First-principles data

According to r²SCAN+rVV10, the (001) surface of Ba3Sb (C2/m) has a work function of 2.36 eV.

According to r2SCAN meta-GGA, Ir2P (210) (#225) has a work function of 5.31 eV.

According to r2SCAN meta-GGA, RaAu (321) (#221) has a work function of 2.33 eV.

According to r2SCAN meta-GGA, BaGa2Si4 (011) (#70) has a work function of 2.95 eV.

According to r2SCAN meta-GGA, Hf3O (11-26) (#167) has a work function of 3.44 eV.

According to r2SCAN meta-GGA, the (101) surface of Mg2AuGa8 (P4/mmm) has a work function of 4.04 eV.

According to DFT (PBEsol), the (116) surface of Li2In3Ge3 (I-4m2) has a work function of 4.35 eV.

At the r2SCAN meta-GGA level, TiZnSb2 (100) (#122) shows a work function of 4.62 eV.

According to DFT (PBEsol), Ti2GaN MAX phase (10-10) has a work function of 3.93 eV.

According to r2SCAN meta-GGA, the (110) surface of Ba3Ag4Ga4 (Immm) has a work function of 2.69 eV.

According to r2SCAN meta-GGA, Ti2NbC2N (01-12) (#164) has a work function of 3.39 eV.

According to r2SCAN meta-GGA, Au2In3 (01-11) (#164) has a work function of 4.17 eV.